Computed values

[DFT-HSE06] LiCd2Al5Te10 [I-4]: computed Eg = 2.62 eV
[DFT-r2SCAN] Co4NbTe4 [I4/m], spin-unpolarized: computed Eg = 0.00 eV
[HSE06+D3] SnICl [Pnma]: computed Eg = 3.03 eV
[DFT-HSE06] Li24Hf12AsN23 [R3]: computed Eg = 2.44 eV